First-principles data

At the DFT (r2SCAN) level, CmOCl in P4/nmm shows a calculated minimum direct energy gap of 3.92 eV.

At the r2SCAN+U level, CeInSn2Br8 in P2/m shows a calculated minimum direct energy gap of 1.67 eV and a calculated E_gap with SO coupling of 1.63 eV.

According to hybrid DFT (HSE06), ZnCoON in P4/nmm has a calculated minimum direct energy gap of 2.41 eV.

At the hybrid DFT (HSE06) level, CsNa2GaF6 in R3 shows a calculated minimum direct energy gap of 8.17 eV and a calculated E_gap with SO coupling of 8.01 eV.